Calculated properties

r²SCAN+rVV10 run on Si(111):H with one H per top Si, etch step (*Si)SiCl3 + Cl(g) → *Si• + SiCl4(g) (Cl• breaking the last Si-Si back bond; once the site has reacted with 2 HCl), lateral cell area of 1.15 nm² (remark: not checked against measurements; the path was followed in a higher electronic state) finished: ΔE_des of the gaseous product = 0.32 eV